DFT results

crystal, symmetry, functional, remark, magnetic moment [μB/atom]
orthorhombic Ba11C60Ga9, Amm2, r2SCAN+rVV10, -, 0.00
Ni10Cu8O, P-3m1, r²SCAN, the magnetic order is undecided, 0.36
orthorhombic Ca8Ga12O27, Cmm2, HSE06, -, 0.00
tetragonal GePtSm, I41md, PBEsol, 4f moments left out, 0.00